Calculated properties

[r²SCAN+U] KBaPuBr6 [P4_2nm]: net moment = 0.56 μB per atom
[r²SCAN+rVV10] Sr4InSnN2 [Amm2]: states at the Fermi level = 0.27 per eV per atom